DFT results

- H2* dissociation to 2 H* on Si-terminated tetragonal WSi2(112) in the presence of preadsorbed hydrogen (9.6 atoms/nm²), 1.24 nm² surface supercell: harmonic transition-state theory on rev-vdW-DF2 (remark: this method missed its lab check on clean surfaces' barriers) log10(k1/s⁻¹), forward step, T = 200 °C -4.7, log10(k1/s⁻¹), forward step, T = 300 °C -2.3, log10(k1/s⁻¹), forward step, T = 400 °C -0.6, log10 γ (reaction probability per gas-phase collision with the surface, no blocking by the layer, 300 °C) -13.3
- the reaction Al(N(CH3)2)3* + CuI* → Al(N(CH3)2)3I* + Cu* on Al/Cu-terminated θ-CuAl2(101): harmonic transition-state theory on rev-vdW-DF2 (remark: this method missed its lab check on barriers; the path may rise further; only an estimate, as no saddle converged) log10 of the forward rate constant in site⁻¹ s⁻¹ at 200 °C and unit coverages -1.5, log10 of the forward rate constant in site⁻¹ s⁻¹ at 300 °C and unit coverages 0.8, log10 of the forward rate constant in site⁻¹ s⁻¹ at 400 °C and unit coverages 2.3, log10 kb (s⁻¹ per site, unit coverages) at 300 °C 5.4